Calculated properties

Calculations on BiAsO3 (space group P-1, #2) with HSE06 yield a computed band gap of 3.51 eV.

With r2SCAN, we obtain for Ga2V2Ti4Ge4C3 (space group C2/c, #15) a computed band gap of 0.00 eV.

With HSE06, we obtain for In7ReB8O24 (space group P-1, #2) a computed band gap of 1.08 eV.

Calculations on Cu15B16Se31OH (space group P1, #1) with r2SCANh yield a computed band gap of 1.78 eV.

Calculations on WN2 (space group Fd-3m, #227) with r2SCAN+rVV10 yield a computed band gap of 0.96 eV.

Measurements on InSb (sphalerite, F-43m) find a band gap of 0.17 eV (300 K, direct). With HSE06, we obtain for wurtzite InSb (space group P63mc) a computed band gap of 0.37 eV.

With DD-RSH-CAM with spin-orbit coupling, we obtain for SrAl2ThO6 (space group I4/mmm) a computed band gap of 7.09 eV.

With r2SCAN, we obtain for HgHf (space group P4/mmm, #123) a computed band gap of 0.00 eV.

With r2SCAN+U, we obtain for Mo3Ni2Cu2O12 (space group C2/c, #15) a computed band gap of 1.86 eV.

With r2SCAN+U, we obtain for TiScCuO4 (space group C2/m, #12) a computed band gap of 1.70 eV.

With HSE06, we obtain for Al4AsP3 (space group Pmn21) a computed band gap of 2.52 eV.

With r2SCANh, we obtain for ReTa6La4Rb4SbO28 (space group Cm, #8) a computed band gap of 1.71 eV.